Q: What does PBE+U give for CaVF₇ (space group No. 11)?
A: The formation energy per atom is -3.22 eV/atom.

Task: estimate the r²SCAN result for TaSiC₂ (space group No. 186).
Answer: formation energy per atom -0.01 eV/atom